{"compound": "clean anatase TiO₂(101) surface", "system": "ordered monolayer of the thiol C12H23F3S (R-SH → RS* + H*, R = 12,12,12-trifluorododecyl, H* on a surface anion), 3.45 molecules per square nanometre, with 2 in the computational cell", "method": "r²SCAN+rVV10 on rev-vdW-DF2 geometries", "remark": "this kind of calculation missed its lab check; such changes were mostly too negative; protons moved, so the layer isn't quite the equation's product", "change in work function on coating (the step in the vacuum level, with no band bending) [eV]": -0.39}
{"compound": "clean (0001) facet of α-phase Al₂O₃", "system": "ordered monolayer of the sulfonic acid C18H38O3S (R-SO3H → RSO3* + H*, R = octadecyl, H* on a surface anion), 2.56 molecules per square nanometre, with 1 in the computational cell", "method": "r²SCAN+rVV10 on rev-vdW-DF2 geometries", "remark": "this kind of calculation missed its lab check; such changes were mostly too negative", "change in work function on coating (the step in the vacuum level, with no band bending) [eV]": -0.22}
{"compound": "clean Cu(100)", "system": "ordered monolayer of the carboxylic acid C5H10O2 (R-COOH → RCOO* + ½ H2, R = butyl), 3.94 molecules per square nanometre, with 1 in the computational cell", "method": "BEEF-vdW on rev-vdW-DF2 geometries", "remark": "this kind of calculation missed its lab check; such changes were mostly too negative", "change in work function on coating [eV]": -0.68}
{"compound": "bare W(110)", "system": "ordered monolayer of the amine C8H19N (R-NH2 → RNH2*, R = octyl), 3.54 molecules per nm², 1 per cell", "method": "BEEF-vdW on rev-vdW-DF2 geometries", "remark": "this kind of calculation missed its lab check; such changes were mostly too negative", "change in work function on coating [eV]": -2.49}
{"compound": "bare Mo(110)", "system": "ordered monolayer of the carboxylic acid C19H38O2 (R-COOH → RCOO* + ½ H2, R = octadecyl), 3.58 molecules per nm², 1 per cell", "method": "rev-vdW-DF2", "remark": "this kind of calculation missed its lab check; such changes were mostly too negative; a carboxylate has bent over, and binds through its carbon too", "change in work function on coating [eV]": -0.88}
{"compound": "clean Ta(110)", "system": "ordered monolayer of the thiol C2H6S (R-SH → RS* + ½ H2, R = ethyl), 5.21 molecules per square nanometre, with 2 in the computational cell", "method": "optB88-vdW on rev-vdW-DF2 geometries", "remark": "this kind of calculation missed its lab check; such changes were mostly too negative; noisy by about 0.05 eV", "change in work function on coating [eV]": -2.44}
{"compound": "clean Ru(0001)", "system": "ordered monolayer of the alcohol C8H18O (R-OH → RO* + ½ H2, R = octyl), 4.54 molecules per square nanometre, with 2 in the computational cell", "method": "r²SCAN+rVV10 on rev-vdW-DF2 geometries", "remark": "this kind of calculation missed its lab check; such changes were mostly too negative", "change in work function on coating [eV]": -1.67}
{"compound": "bare monoclinic HfO2(-111)", "system": "ordered monolayer of the phosphonic acid C11H23O3P (R-PO(OH)2 → RPO3H* + H*, R = undec-10-enyl, H* on a surface anion), 4.58 molecules per nm², 2 per cell", "method": "BEEF-vdW on rev-vdW-DF2 geometries", "remark": "this kind of calculation missed its lab check; such changes were mostly too negative; a proton has passed between the heads, so the equation gives their average form", "change in work function on coating (the step in the vacuum level, with no band bending) [eV]": -0.93}
{"compound": "clean Cu₂O(111) surface", "system": "ordered monolayer of the phosphonic acid C11H25O3P (R-PO(OH)2 → RPO3H* + H*, R = undecyl, H* on a surface anion), 4.84 molecules per square nanometre, with 3 in the computational cell", "method": "rev-vdW-DF2", "remark": "this kind of calculation missed its lab check; such changes were mostly too negative; a non-stoichiometric surface may be more stable; not every molecule is bonded to the surface; protons moved, so the layer isn't quite the equation's product; includes a rearrangement of the surface", "change in work function on coating (the step in the vacuum level, with no band bending) [eV]": -1.05}
{"compound": "adsorbate-free monoclinic WO₃(001) surface", "system": "ordered monolayer of the phosphonic acid C11H25O4P (R-PO(OH)2 → RPO3H* + H*, R = 11-hydroxyundecyl, H* on a surface anion), 1.84 molecules per square nanometre, with 1 in the computational cell", "method": "rev-vdW-DF2", "remark": "this kind of calculation missed its lab check; such changes were mostly too negative; protons moved, so the layer isn't quite the equation's product", "change in work function on coating (the step in the vacuum level, with no band bending) [eV]": -0.70}
{"compound": "clean Co(0001)", "system": "ordered monolayer of the phosphonic acid C4H11O3P (R-PO(OH)2 → RPO3H* + ½ H2, R = butyl), 3.81 molecules per square nanometre, with 1 in the computational cell", "method": "r²SCAN+rVV10 on rev-vdW-DF2 geometries", "remark": "this kind of calculation missed its lab check; such changes were mostly too negative", "change in work function on coating [eV]": -1.59}
{"compound": "clean TiN(100) surface", "system": "ordered monolayer of the alkyne C6H10 (R-C≡CH → RCC* + ½ H2, R = butyl), 3.2 molecules per square nanometre, with 2 in the computational cell", "method": "BEEF-vdW on rev-vdW-DF2 geometries", "remark": "this kind of calculation missed its lab check; such changes were mostly too negative", "change in work function on coating [eV]": 0.87}
{"compound": "Si(111) with every atop Si site capped by one H atom", "system": "ordered monolayer of the alkene C4H8 (Si-H* + R-CH=CH2 → Si-CH2CH2R*, R = ethyl), 3.13 molecules per square nanometre, with 2 in the computational cell", "method": "optB88-vdW on rev-vdW-DF2 geometries", "remark": "this kind of calculation missed its lab check; such changes were mostly too negative", "change in work function on coating (the step in the vacuum level, with no band bending) [eV]": -0.63}
{"compound": "clean Au(111)", "system": "ordered monolayer of the alkyne C20H38 (R-C≡CH → RCC* + ½ H2, R = octadecyl), 3.92 molecules per square nanometre, with 2 in the computational cell", "method": "optB88-vdW on rev-vdW-DF2 geometries", "remark": "this kind of calculation missed its lab check; such changes were mostly too negative; noisy by about 0.05 eV; without the herringbone reconstruction", "change in work function on coating [eV]": -1.89}
{"compound": "silanol-terminated (101) alpha-cristobalite SiO₂ with 4.9 Q³ Si-OH sites per nm²", "system": "ordered monolayer of the aminosilane C15H35NOSi (O-H* + R-SiMe2(NMe2) → O-SiMe2R* + HNMe2, R = 11-hydroxyundecyl), 2.45 molecules per square nanometre, with 2 in the computational cell", "method": "rev-vdW-DF2", "remark": "this kind of calculation missed its lab check; such changes were mostly too negative", "change in work function on coating (the step in the vacuum level, with no band bending) [eV]": -0.53}